Simulation summary

Calculations on Al vacancy in AgCuAl2Te4 (space group I-4) (site 2d at 0 0.5 0.75) with HSE yield a (-1/-2) CTL above the VBM of 0.70 eV, a (-1/-2) CTL below the CBM of 1.42 eV, a (-2/-3) CTL above the VBM of 1.10 eV and a (-2/-3) CTL below the CBM of 1.02 eV.
Calculations on interstitial Se in Bi2Se3 (space group C2/m) with r²SCAN+rVV10 with HSE06 band edges (remark: further charges may be stable) yield a (0/-2) CTL above the VBM of 0.62 eV and a (0/-2) CTL below the CBM of 0.22 eV.
With HSE, we obtain for B vacancy in r-BS (space group R-3m) (remark: further charges may be stable) a (0/-1) CTL above the VBM of 0.21 eV, a (0/-1) CTL below the CBM of 2.75 eV, a (-1/-2) CTL above the VBM of 2.76 eV and a (-1/-2) CTL below the CBM of 0.19 eV.
Calculations on V_Se in monoclinic CuZnGaSe3 (copper zinc gallium selenide) (space group No. 8) (crystallographic site 2a located at 0.5, 0, 0.76) with r²SCAN with HSE06 band edges (remark: further charges may be stable) yield a (+2/0) CTL above the VBM of 0.17 eV and a (+2/0) CTL below the CBM of 1.02 eV.
Calculations on the Ga_Si–H_i pair in zinc-blende SiGe (space group No. 216) (chemically ordered alloy) with HSE yield a (0/-2) CTL above the VBM of 1.05 eV and a (0/-2) CTL below the CBM of 0.05 eV.
Calculations on interstitial N in CaCN2 (space group R-3m) with HSE yield a (-2/-3) CTL above the VBM of 4.06 eV and a (-2/-3) CTL below the CBM of 0.76 eV.
Calculations on Cu_i in alpha-Al2O3 (space group No. 167) with r²SCAN with HSE06 band edges yield a (+3/+2) CTL above the VBM of 1.25 eV, a (+3/+2) CTL below the CBM of 6.84 eV, a (+2/+1) CTL above the VBM of 2.89 eV and a (+2/+1) CTL below the CBM of 5.21 eV.
Calculations on interstitial Ge in pseudowollastonite-type BaGeO3 (space group C2/c) with HSE (remark: further charges may be stable) yield a (0/-2) CTL above the VBM of 4.67 eV, a (0/-2) CTL below the CBM of 0.74 eV, a (-2/-3) CTL above the VBM of 4.75 eV and a (-2/-3) CTL below the CBM of 0.67 eV.
Calculations on Li_Zn in triclinic AgZn3GaS5 (silver zinc gallium sulfide) (space group No. 1) (crystallographic site 1a located at 0.01, 0.79, 0.41) with r²SCAN with HSE06 band edges (remark: further charges may be stable) yield a (0/-1) CTL above the VBM of 0.38 eV and a (0/-1) CTL below the CBM of 2.48 eV.
Calculations on N on O's site in KTlO2 (space group R-3m) with r²SCAN with HSE06 band edges yield a (+3/+2) CTL above the VBM of 1.06 eV, a (+3/+2) CTL below the CBM of 1.02 eV, a (0/-1) CTL above the VBM of 1.52 eV and a (0/-1) CTL below the CBM of 0.55 eV.
Calculations on the In_Ga–O_i pair in beta-Ga2O3 (space group No. 12) with r²SCAN (remark: the host may rearrange around In_Ga–O_i(+2)) yield a (+2/+1) CTL above the VBM of -0.33 eV.
Calculations on P_S in orthorhombic Ba3ThSe5S2 (space group No. 44) with r²SCAN+rVV10 with HSE06 band edges yield a (+3/+1) CTL above the VBM of 0.35 eV, a (+3/+1) CTL below the CBM of 2.14 eV, a (+1/0) CTL above the VBM of 0.65 eV, a (+1/0) CTL below the CBM of 1.83 eV, a (0/-1) CTL above the VBM of 1.17 eV and a (0/-1) CTL below the CBM of 1.32 eV.
Calculations on Gd on Cd's site in Cd(CH4N2S)2(SCN)2·2H2O (space group P-1) with HSE (remark: 4f levels left out) yield a (+1/-1) CTL above the VBM of 2.72 eV and a (+1/-1) CTL below the CBM of 2.01 eV.
With HSE, we obtain for N on O's site in C16H6O8Pb2 (space group C2/m) (site 8j at 0.2 0.19 0.79) a (0/-1) CTL above the VBM of 1.46 eV and a (0/-1) CTL below the CBM of 1.79 eV.
Calculations on F vacancy in BaAgSeF (space group P4/nmm) with HSE yield a (+1/0) CTL above the VBM of 2.13 eV and a (+1/0) CTL below the CBM of 0.13 eV.
With r²SCAN with HSE06 band edges, we obtain for Zn_Sc in ZnSc2S4 thiospinel a (+1/0) CTL above the VBM of 0.10 eV, a (+1/0) CTL below the CBM of 1.47 eV, a (0/-1) CTL above the VBM of 0.24 eV and a (0/-1) CTL below the CBM of 1.33 eV.
Calculations on the Mg_Sc–V_O pair in cubic Sc2O3 (space group No. 206) with r²SCAN (remark: at or just beyond a band edge in HSE06) yield a (-1/-2) CTL above the VBM of 4.81 eV.
With r²SCAN with HSE06 band edges, we obtain for Si vacancy in MgSi2B12 (space group Pnma) (site 4c at 0.08 0.25 0.87) a (-2/-3) CTL above the VBM of 2.04 eV and a (-2/-3) CTL below the CBM of 0.60 eV.
Calculations on F_S in hexagonal W3Se4S2 (space group No. 187) with HSE (remark: The perfect crystal gains by a distortion that a defect or a carrier set off in another calculation, so it is probably unstable at 0 K, and these numbers are for the undistorted form) yield a (+1/0) CTL above the VBM of 0.25 eV and a (+1/0) CTL below the CBM of 0.83 eV.
With r²SCAN, we obtain for La on Zr's site next to N on O's site in monoclinic ZrO2 (space group P21/c) (remark: the host may rearrange around La_Zr–N_O(+5); La_Zr–N_O(+5) may not be converged; the host may rearrange around La_Zr–N_O(+4)) a (+5/+4) CTL above the VBM of -0.07 eV.
With r²SCAN+rVV10 with HSE06 band edges, we obtain for Al_Cu in monoclinic CuCdAlTe3 (copper cadmium aluminum telluride) (space group No. 8) a (+2/0) CTL above the VBM of 1.10 eV and a (+2/0) CTL below the CBM of 0.41 eV.
With r²SCAN with HSE06 band edges, we obtain for H_i in orthorhombic LaTaO4 (remark: The perfect crystal gains by a distortion that a defect or a carrier set off in another calculation, so it is probably unstable at 0 K, and these numbers are for the undistorted form) a (+1/-1) CTL above the VBM of 3.79 eV and a (+1/-1) CTL below the CBM of 1.12 eV.
Calculations on interstitial Ag in Ag3Cu3P2S8 (space group P1) with r²SCAN with HSE06 band edges (remark: further charges may be stable) yield a (+1/-1) CTL above the VBM of 1.89 eV and a (+1/-1) CTL below the CBM of 0.45 eV.
Calculations on Se_Ge in monoclinic GeSeS (space group No. 14) with r²SCAN+rVV10 with HSE06 band edges (remark: further charges may be stable) yield a (+2/0) CTL above the VBM of 0.70 eV and a (+2/0) CTL below the CBM of 1.91 eV.